Simulation summary

RPBE//rev-vdW-DF2 predicts that CH₃CH(CH₃)OH(ads) on Mo(110) with an initial EtCp coverage of 2.3 per nm² (in-plane cell area 1.75 nm²) (remark: the same calculation in rev-vdW-DF2 missed its lab check on clean surfaces; the clean surface's cell may differ in width) has a change in adsorption energy from the clean surface (positive if weaker) of 0.59 eV.